Calculated properties

pristine Cu(111), reaction [C4H9S]* + Ru(acac)2(CO)2 → acac* + [C4H9S]Ru(acac)(CO)2 (Ru(acac)2(CO)2 = bis(acetylacetonato)dicarbonylruthenium) at a full inhibitor layer of butanethiol (bound by BuSH → C4H9S* + ½ H2; 6.1 per nm²), 1.48 nm² cell by r2SCAN+rVV10 (remark: not checked against measurements; a structure isn't fully relaxed; a surface atom is drawn up, over an unknown barrier; an inhibitor lifts off the surface, over an unknown barrier; from a constrained structure, not a true saddle) -> ΔE‡ relative to the separated reactants 4.18 eV, activation barrier from the adsorbed state 4.58 eV
clean TiN (100) facet, reaction [C4H9S]* + NiCp2 → C5H5* + [C4H9S]Ni(C5H5) (NiCp2 = bis(cyclopentadienyl)nickel) at a full inhibitor layer of butanethiol (bound by BuSH → C4H9S* + ½ H2; 5.6 per nm²), less one molecule per cell,, 1.78 nm² cell by rev-vdW-DF2//r2SCAN+rVV10 (remark: not checked against measurements; from a constrained structure, not a true saddle; the reference layer relaxed to a lower form) -> ΔE‡ relative to the separated reactants 3.90 eV, activation barrier from the adsorbed state 4.32 eV
a-HfO2 (6.7 OH/nm²), reaction O-H* + HfCpCl3 → O-HfCl3* + CpH (HfCpCl3 = trichloro(cyclopentadienyl)hafnium) at a full inhibitor layer of aniline (bound by aniline + OH* → C6H6N* + H2O; 4.2 per nm²), 1.19 nm² cell by rev-vdW-DF2//r2SCAN+rVV10 (remark: not checked against measurements; a surface atom is drawn up, over an unknown barrier; from a constrained structure, not a true saddle; one patch of a glass that a learned potential made; the inhibitors move aside, over an unknown barrier) -> ΔE‡ relative to the separated reactants 3.13 eV, activation barrier from the adsorbed state 3.67 eV, shift of the transition-state energy by the inhibitor, inhibited less uninhibited surface, each at its best site 4.04 eV
clean NiAl (110) facet, reaction MoF6 → MoF5* + F*, 0.92 nm² cell by r2SCAN+rVV10 (remark: this method missed its lab check on barriers; a higher saddle may lie on the way; a lower path may exist; other bonds change too) -> ΔE‡ relative to the separated reactants -3.19 eV